DFT results

orthorhombic NbWSi2 (Pmmm), under 3 GPa pressure
functional: r2SCAN+rVV10
mean atomic volume: 14.7 Å³ per atom

cubic ZrCoP (F-43m)
functional: MACE-MPA-0 (machine-learned potential)
mean atomic volume: 15.4 Å³ per atom

Ge2As2Te5 (P-3m1), +3% uniaxial strain along [11-20]
functional: rev-vdW-DF2
remark: doubtful
effective mass of electrons: 0.11 m0

tetragonal CrMoO6 (P4mm)
functional: WC
remark: doubtful: it relaxed to a cell whose proportions differ from the given one's by over 8%
mean atomic volume: 13.5 Å³ per atom

rhombohedral Ca2Mg3Si (R-3m)
functional: PET-OMAD-S (machine-learned potential)
elastic modulus C44: 22.02 GPa

trigonal ordered WSe1.5Te0.5 (P3m1), -3% [11-20] uniaxial strain
functional: rev-vdW-DF2
remark: doubtful
reciprocal of the direction-averaged inverse hole effective mass: 1.206 m0

Zr4WC5 (R-3m)
functional: GGA-PBEsol
mean atomic volume: 12.1 Å³ per atom

Mg2ZnO3 (I4/mmm)
functional: optB88-vdW
effective mass of electrons: 0.29 m0

tetragonal ScNbO4 (scandium niobate) (I-4m2)
functional: GGA-PBEsol
mean atomic volume: 13.0 Å³ per atom

monoclinic NiTi (P2_1/m)
functional: GGA-PBE
remark: without LO-TO splitting
ω_max(Γ): 241 cm⁻¹

Sb2SeTe2, sheet, -1% uniaxial strain along a shortest lattice vector
functional: GGA-PBEsol
strain energy per atom: 0.569 meV/atom
2D uniaxial stress σ (positive in tension): -0.591 N/m

cubic AlSb (aluminum antimonide) (F-43m), (111) plane strained biaxially by +4.5%, remaining dimensions unchanged
functional: GGA-PBEsol
remark: doubtful
low-frequency dielectric constant: 15.5
observed: unstrained AlSb (F-43m): static permittivity = 11 (300 K)